Calculated properties

| formula | case | functional | remark | result |
|---|---|---|---|---|
| reaction (CH3)2NNH2* → N(CH3)2* + NH2* on Ru(0001) precovered with 2.9 tmm per nm² | 1.02 nm² cell, tmm: trimethylenemethane | rev-vdW-DF2 | this method missed its lab check on clean surfaces' barriers; any barrier to entering the layer is left out | transition-state energy referenced to the vapor-phase reactant -0.02 eV |
| the reaction MoCl4* → MoCl3* + Cl* on Mo(321) precovered with 16.2 B per nm² | 1.11 nm² cell | rev-vdW-DF2 | this method missed its lab check on clean surfaces' barriers; the search may have missed a lower arrangement of the layer | transition-state energy referenced to the vapor-phase reactant -3.73 eV; transition-state energy relative to that on the clean surface, both referenced to the gas phase 2.17 eV |